First-principles data

Within PBEsol, RuRh<sub>2</sub> in P-3m1 is found to have a volume per atom of 13.5 Å³/atom.

Within HISS, Zn<sub>3</sub>STe<sub>2</sub> in Imm2 is found to have a volume per atom of 25.2 Å³/atom.

Sr<sub>2</sub>OI<sub>2</sub> in Ibam was studied in HSE06, where its calculated band-gap energy equals 4.41 eV.

Pd4Ga in Cmmm was studied in HSE06, where its lowest zone-center optical phonon frequency (negative if imaginary) equals 102.1 1/cm.

Within r2SCAN, In<sub>2</sub>Al<sub>5</sub>As<sub>4</sub>Bi<sub>3</sub> in R3m is found to have a mass density of 5.426 g/cm3, a mean NN distance of 2.560 Å, a lattice parameter a of 4.295 Å, a cell parameter along the c axis of 74.20 Å and a mean bond length between the Bi site and its 4 nearest neighbours of 2.750 Å.

Within HSE06, MgZrPdAg in F-43m is found to have a near-Fermi-level density of states (DOS, window half-width ≈ 0.2 eV) of 0.620 states/eV per atom and an average electron speed at the Fermi level of 5.226 10⁵ m/s.

Within LAK, FeB-type HfB in Pnma is found to have a near-Fermi-level density of states (DOS, window half-width ≈ 0.2 eV) of 0.357 states/eV per atom.

Within PBEsol, BaGd2O3 in C2/m is found to have a formation enthalpy of -2.88 eV per atom.

Within WC, NbO in Pm-3m (uniaxial strain ε = -0.5% along [111]) is found to have a near-Fermi-level density of states (DOS, window half-width ≈ 0.2 eV) of 0.376 states/eV per atom, an E<sub>strained</sub> − E<sub>unstrained</sub> of 0.310 meV atom⁻¹ and a uniaxial stress (tension positive) of -1.532 GPa.

Li<sub>2</sub>ZnSnSe<sub>2</sub>Te<sub>2</sub> in C2 (in the Li<sub>2</sub>CdSnSe<sub>2</sub>Te<sub>2</sub> lattice) was studied in r2SCAN (remark: doubtful), where its ε(0) equals 10.0.

La<sub>2</sub>Cu in I4/mcm was studied in HSE06, where its formation enthalpy equals -0.06 eV per atom.

Within PET-OMat-S (machine-learned potential), La2PtPdP2 in P-6m2 (-1% biaxial strain in the (0001) plane) is found to have an E<sub>strained</sub> − E<sub>unstrained</sub> of 2.840 meV atom⁻¹ and a mean in-plane stress (negative in compression) of -2.156 GPa.